First-principles data

- second saddle point along the reaction coordinate for Y–O cleavage by HF2⁻ in water (Y2O3 modeled as an YF2(H2O)-OY(OH)2(H2O) cluster), 3 further explicit waters, etchant at 1 mol/L, a path on which the metal first binds the new group; at this point: Y-F forms: B3LYP-D4/C-PCM Y-O bond distance (bond to the leaving group) 2.268 Å, magnitude of the imaginary wavenumber 107 cm^-1, bond-forming Y–F distance 3.231 Å, entering group–reaction centre–leaving group angle 72 degrees
- first intermediate in the aqueous cleavage of the Y-O bond of YF2(H2O)-OY(OH)2(H2O) (a cluster model of Y2O3) by F⁻, 3 further explicit waters, etchant at 1 mol/L, a path on which the metal first binds the new group; at this point: with the bond whole and a new group other than water on the metal: B3LYP-D4/C-PCM Y-O bond distance (bond to the leaving group) 2.314 Å
- first transition state in the aqueous cleavage of the Y-O bond of Y(OH)F(H2O)-OY(OH)2(H2O) (a cluster model of Y2O3) by H2O2 (keeping its O-O bond), 3 further explicit waters, etchant at 1 mol/L, a path on which the metal first binds the new group; at this point: Y-O forms and H transfer: B3LYP-D4/C-PCM Y-O bond distance (bond to the leaving group) 2.257 Å, magnitude of the imaginary wavenumber 83 cm^-1, bond-forming Y–O distance 3.088 Å, entering group–reaction centre–leaving group angle 94 degrees
- gaseous YOBr⁺, doublet, cation of: bromooxoyttrium: ωB97X-D3(BJ) d(Y–O) 1.996 Å, d(Y–Br) 2.476 Å, θ_Br-Y-O 109 degrees
- first transition state (TS1) for HF2⁻ attack on Y(OH)2(H2O)-OY(OH)2(H2O) (a cluster representing Y2O3) leading to Y–O bond rupture in water, 3 further explicit waters, etchant at 1 mol/L, a path on which the metal first binds the new group; at this point: Y-F forms: B3LYP-D4/C-PCM Y-O bond distance (bond to the leaving group) 2.224 Å, magnitude of the imaginary wavenumber 89 cm^-1, bond-forming Y–F distance 3.060 Å, entering group–reaction centre–leaving group angle 90 degrees
- aqueous Y(OH)2(H2O)-OY(OH)2(H2O), before any attack on the bond shown by the dash, its lowest tautomer has a proton moved: B3LYP-D4/C-PCM Y-O bond distance (bond to the leaving group) 2.226 Å
- first intermediate in the cleavage of the Y–O bond of the Y2O3 cluster model YCl2(H2O)-OY(OH)2(H2O) by H3PO4 in aqueous solution, 3 further explicit waters, etchant at 1 mol/L, a path on which the metal first binds the new group; at this point: with the bond whole and a new group other than water on the metal: B3LYP-D4/C-PCM Y-O bond distance (bond to the leaving group) 2.276 Å
- transition state in the aqueous cleavage of the Y-O bond of Y(OH)2(H2O)-OY(OH)2(H2O) (a cluster model of Y2O3) by acid hydrolysis with H3O⁺, 3 further explicit waters, etchant at 1 mol/L, hydrolysis; at this point: Y-O breaks: B3LYP-D4/C-PCM Y-O bond distance (bond to the leaving group) 3.248 Å, magnitude of the imaginary wavenumber 120 cm^-1
- transition state in the aqueous cleavage of the Y-O bond of Y(OH)2(H2O)-OSi(OH)3 (a cluster model of a silicate of Y) by water, 3 further explicit waters, in pure water, hydrolysis; at this point: Y-O breaks: B3LYP-D4/C-PCM Y-O bond distance (bond to the leaving group) 3.160 Å, magnitude of the imaginary wavenumber 72 cm^-1
- intermediate species in Y–O bond rupture via HCl attack on YF2(H2O)-OY(OH)2(H2O) (a molecular model of Y2O3) in aqueous medium, 3 further explicit waters, etchant at 1 mol/L, its parts already together, a path on which the metal first binds the new group; at this point: with the bond whole and a new group other than water on the metal: B3LYP-D4/C-PCM Y-O bond distance (bond to the leaving group) 2.274 Å, length of the new Y-Cl bond 2.690 Å, angle subtended at the central atom by the added group and the leaving group 167 degrees
- 3rd TS of Y-O scission in Y2O3 wet etching (etchant HF, water solvent, cluster model YF2(H2O)-OY(OH)2(H2O)), 3 further explicit waters, etchant at 1 mol/L, a path on which the metal first binds the new group; at this point: Y-O breaks: B3LYP-D4/C-PCM Y-O bond distance (bond to the leaving group) 2.949 Å, magnitude of the imaginary wavenumber 103 cm^-1
- transition state in the aqueous cleavage of the Y-O bond of Y(OH)2(H2O)-OY(OH)2(H2O) (a cluster model of Y2O3) by water, 3 further explicit waters, in pure water, hydrolysis; at this point: Y-O breaks: B3LYP-D4/C-PCM Y-O bond distance (bond to the leaving group) 3.300 Å, magnitude of the imaginary wavenumber 85 cm^-1